Compound; Case; Method; Volume per cation site [Å³]
zb-AlN:Mg,Ge with Mg on 25% and Ge on 25% of cation sites; zero stress, one Al24Mg12Ge12N48 special quasirandom structure (SQS); r²SCAN+rVV10; 22.13